{"compound": "CuTa2O6", "space_group": "Imm2", "system": "(100) surface, 8.5 Å film", "method": "DFT-r2SCAN", "ionization energy [eV]": 7.1}
{"compound": "CaF2-type UN₂", "system": "(111) slab, 18.1 Å slab", "method": "DFT-r2SCAN", "ionization energy [eV]": 5.6}